Task: estimate the transition-state theory on optB88-vdW//r2SCAN+rVV10 result for the reaction BuPO3H2 → O2P(OH)Bu* + H* (by O-H scission; BuPO3H2 = butylphosphonic acid) on amorphous HfO2 film surface with an areal OH density of 6.7/nm² (1.19 nm² surface unit cell, gas-phase pressure of 10 Pa) (remark: r2SCAN+rVV10 missed its lab check on sticking probabilities; a lower path may exist; one patch of a glass that a learned potential made; the product can fall back, so it assumes a further step that takes 1 s; with estimated vibrations).
Answer: common logarithm of the net per-site reaction rate in s⁻¹ at 150 °C, competition from other reactions ignored -1.0, common logarithm of the net per-site reaction rate in s⁻¹ at 250 °C, competition from other reactions ignored -1.0, common logarithm of the net per-site reaction rate in s⁻¹ at 350 °C, competition from other reactions ignored -1.1 and common logarithm of the net per-site reaction rate in s⁻¹ at 450 °C, competition from other reactions ignored -2.7

Task: estimate the transition-state theory on optB88-vdW//r2SCAN+rVV10 result for the reaction O-H* + Hf(MeCp)2Me(OMe) → O-Hf(MeCp)2(OMe)* + CH4 (Hf(MeCp)2Me(OMe) = methoxo(methyl)bis(methylcyclopentadienyl)hafnium) at a full inhibitor layer of (dimethylamino)trimethylsilane (bound by SiMe3(NMe2) + H* → SiC3H9* + C2H7N; 2.8 per nm²) on amorphous SiO2 film surface with an areal OH density of 4.1/nm² (1.45 nm² surface unit cell, gas-phase pressure of 10 Pa) (remark: not checked against measurements; a structure isn't fully relaxed; from a constrained structure, not a true saddle; one patch of a glass that a learned potential made; the final products' energy is unknown; the slab has a lower form; with estimated vibrations).
Answer: common logarithm of the net per-site reaction rate in s⁻¹ at 150 °C, competition from other reactions ignored -33.9, common logarithm of the net per-site reaction rate in s⁻¹ at 250 °C, competition from other reactions ignored -28.1 and common logarithm of the net per-site reaction rate in s⁻¹ at 350 °C, competition from other reactions ignored -24.2

Q: What does transition-state theory on ωB97M-V//r2SCAN+rVV10 give for the reaction O-[C3H9Si]* + MoO2Cl2 → O-MoO2Cl* + [C3H9Si]Cl at a full inhibitor layer of chlorotrimethylsilane (bound by SiMe3Cl + H* → SiC3H9* + HCl; 2.7 per nm²), less one molecule per cell, on amorphous Al2O3 film surface with an areal OH density of 7.2/nm² (1.11 nm² surface unit cell, gas-phase pressure of 10 Pa) (remark: not checked against measurements; one patch of a glass that a learned potential made; the slab has a lower form; with estimated vibrations)?
A: The common logarithm of the net per-site reaction rate in s⁻¹ at 250 °C, competition from other reactions ignored is -4.6, the common logarithm of the net per-site reaction rate in s⁻¹ at 400 °C, competition from other reactions ignored is -4.0 and the common logarithm of the net per-site reaction rate in s⁻¹ at 550 °C, competition from other reactions ignored is -3.6.

Q: What does transition-state theory on HSE06-D3(BJ)//r2SCAN+rVV10 give for the reaction Mo(C6H6)2 → C12H11Mo* + H* (by C-H scission) on OH-terminated a-WO3 (4.1 OH/nm²) as a model for tungsten native oxide (1.46 nm² surface unit cell, gas-phase pressure of 10 Pa) (remark: r2SCAN+rVV10 missed its lab check on sticking probabilities; a higher saddle may lie on the way; a lower path may exist; a structure isn't fully relaxed; an electron probably moves on adsorption; its electronic state is in doubt; may be too low, as electrons probably enter the slab's coarsely sampled conduction band; one patch of a glass that a learned potential made; the adsorbed molecule is an ion; the path was followed in a higher electronic state; the product can fall back, so it assumes a further step that takes 1 s; with estimated vibrations)?
A: The common logarithm of the net per-site reaction rate in s⁻¹ at 150 °C, competition from other reactions ignored is -11.7, the common logarithm of the net per-site reaction rate in s⁻¹ at 250 °C, competition from other reactions ignored is -10.0, the common logarithm of the net per-site reaction rate in s⁻¹ at 350 °C, competition from other reactions ignored is -10.4 and the common logarithm of the net per-site reaction rate in s⁻¹ at 450 °C, competition from other reactions ignored is -10.7.

Task: estimate the transition-state theory on optB88-vdW//r2SCAN+rVV10 result for the reaction Si(OH)(OtBu)3 → C12H27O4Si* + H* (by O-H scission; Si(OH)(OtBu)3 = tris(tert-butoxy)(hydroxy)silane) on bare Ru(0001) (1.01 nm² cell, gas at 10 Pa) (remark: r2SCAN+rVV10 missed its lab check on sticking probabilities; crowded by its periodic images; with estimated vibrations).
Answer: common logarithm of the net per-site reaction rate in s⁻¹ at 150 °C, competition from other reactions ignored 4.2, common logarithm of the net per-site reaction rate in s⁻¹ at 250 °C, competition from other reactions ignored 4.2, common logarithm of the net per-site reaction rate in s⁻¹ at 350 °C, competition from other reactions ignored 4.1 and common logarithm of the net per-site reaction rate in s⁻¹ at 450 °C, competition from other reactions ignored 4.1

Task: estimate the transition-state theory on HSE06-D3(BJ)//r2SCAN+rVV10 result for the reaction Ge2H6 → GeH3* + GeH3* on bare Si(100) slab with buckled Si–Si dimers in p(2×2) periodicity (1.18 nm² surface unit cell, gas-phase pressure of 10 Pa) (remark: r2SCAN+rVV10 missed its lab check on sticking probabilities; a lower path may exist; other bonds change too; with estimated vibrations).
Answer: common logarithm of the net per-site reaction rate in s⁻¹ at 150 °C, competition from other reactions ignored 2.0, common logarithm of the net per-site reaction rate in s⁻¹ at 250 °C, competition from other reactions ignored 2.0, common logarithm of the net per-site reaction rate in s⁻¹ at 350 °C, competition from other reactions ignored 2.0 and common logarithm of the net per-site reaction rate in s⁻¹ at 450 °C, competition from other reactions ignored 2.0

Task: estimate the transition-state theory on optB88-vdW//r2SCAN+rVV10 result for the reaction MoF6 → MoF5* + F* on O-precovered W(110) (θ = 0.5 ML, threefold hollows, 2×1 structure) (1.13 nm² surface unit cell, gas-phase pressure of 10 Pa) (remark: r2SCAN+rVV10 missed its lab check on sticking probabilities; includes a rearrangement of the surface; other bonds change too; the product can fall back, so it assumes a further step that takes 1 s).
Answer: common logarithm of the net per-site reaction rate in s⁻¹ at 150 °C, competition from other reactions ignored 0.5, common logarithm of the net per-site reaction rate in s⁻¹ at 250 °C, competition from other reactions ignored -0.4, common logarithm of the net per-site reaction rate in s⁻¹ at 350 °C, competition from other reactions ignored -2.3 and common logarithm of the net per-site reaction rate in s⁻¹ at 450 °C, competition from other reactions ignored -3.8

Q: What does transition-state theory on optB88-vdW//r2SCAN+rVV10 give for the reaction O-H* + MoO2Cl2 → O-MoO2Cl* + HCl on amorphous Ta2O5 with 4.7 OH per nm² (1.27 nm² cell, gas at 10 Pa) (remark: r2SCAN+rVV10 missed its lab check on sticking probabilities; a higher saddle may lie on the way; a lower path may exist; a proton moves first, over the path's highest saddle; includes a surface proton's move; one patch of a glass that a learned potential made; other bonds change too; the slab has a lower form; with estimated vibrations)?
A: The common logarithm of the net per-site reaction rate in s⁻¹ at 150 °C, competition from other reactions ignored is 4.3, the common logarithm of the net per-site reaction rate in s⁻¹ at 250 °C, competition from other reactions ignored is 4.2, the common logarithm of the net per-site reaction rate in s⁻¹ at 350 °C, competition from other reactions ignored is 4.2 and the common logarithm of the net per-site reaction rate in s⁻¹ at 450 °C, competition from other reactions ignored is 4.1.

Task: estimate the transition-state theory on rev-vdW-DF2//r2SCAN+rVV10 result for the reaction O-[C3H9Si]* + MoCl5 → O-MoCl4* + [C3H9Si]Cl at a full inhibitor layer of (dimethylamino)trimethylsilane (bound by SiMe3(NMe2) + H* → SiC3H9* + C2H7N; 2.8 per nm²) on Cu2O(100) with 5.6 bridging OH per nm² (a model of copper's native oxide) (1.43 nm² cell, gas at 10 Pa) (remark: not checked against measurements; an unconfirmed saddle; its electronic state is in doubt; the adsorbed precursor is ionized, so this holds only at about one per cell; with estimated vibrations).
Answer: common logarithm of the net per-site reaction rate in s⁻¹ at 250 °C, competition from other reactions ignored -21.6, common logarithm of the net per-site reaction rate in s⁻¹ at 400 °C, competition from other reactions ignored -16.7 and common logarithm of the net per-site reaction rate in s⁻¹ at 550 °C, competition from other reactions ignored -13.6

Task: estimate the transition-state theory on r2SCAN+rVV10 result for the reaction HfCl4 → HfCl3* + Cl* at a full inhibitor layer of 1-octanethiol (bound by OctSH → C8H17S* + ½ H2; 6.1 per nm²) on bare (111) face of copper (1.48 nm² surface unit cell, gas-phase pressure of 10 Pa) (remark: not checked against measurements; from a constrained structure, not a true saddle; the final products' energy is unknown; the inhibitors move aside, over an unknown barrier; with estimated vibrations).
Answer: common logarithm of the net per-site reaction rate in s⁻¹ at 150 °C, competition from other reactions ignored -36.5, common logarithm of the net per-site reaction rate in s⁻¹ at 250 °C, competition from other reactions ignored -29.5 and common logarithm of the net per-site reaction rate in s⁻¹ at 350 °C, competition from other reactions ignored -24.7

Q: What does transition-state theory on rev-vdW-DF2//r2SCAN+rVV10 give for the reaction Ru(dmbd)(CO)3 → Ru(dmbd)(CO)2* + CO* (Ru(dmbd)(CO)3 = tricarbonyl(2,3-dimethylbutadiene)ruthenium) at a full inhibitor layer of 3-hexyne (bound by hexyne → C6H9* + ½ H2; 2.8 per nm²) on bare TiN(100) slab (1.78 nm² surface unit cell, gas-phase pressure of 10 Pa) (remark: not checked against measurements; an unconfirmed saddle; its electronic state is in doubt; the product can fall back, so it assumes a further step that takes 1 s; with estimated vibrations)?
A: The common logarithm of the net per-site reaction rate in s⁻¹ at 150 °C, competition from other reactions ignored is -27.2, the common logarithm of the net per-site reaction rate in s⁻¹ at 250 °C, competition from other reactions ignored is -25.2 and the common logarithm of the net per-site reaction rate in s⁻¹ at 350 °C, competition from other reactions ignored is -23.7.

Task: estimate the transition-state theory on r2SCAN+rVV10 result for the reaction O-H* + HfCl4 → O-HfCl3* + HCl at a full inhibitor layer of butanethiol (bound by BuSH + OH* → C4H9S* + H2O; 5.2 per nm²), less one molecule per cell, on amorphous InGaZnO4 with 6.9 OH per nm² (1.16 nm² cell, gas at 10 Pa) (remark: not checked against measurements; from a constrained structure, not a true saddle; one patch of a glass that a learned potential made; the separated products may be too high; the slab has a lower form; the true top may be higher; with estimated vibrations).
Answer: common logarithm of the net per-site reaction rate in s⁻¹ at 150 °C, competition from other reactions ignored 2.7, common logarithm of the net per-site reaction rate in s⁻¹ at 250 °C, competition from other reactions ignored 1.8 and common logarithm of the net per-site reaction rate in s⁻¹ at 350 °C, competition from other reactions ignored 1.2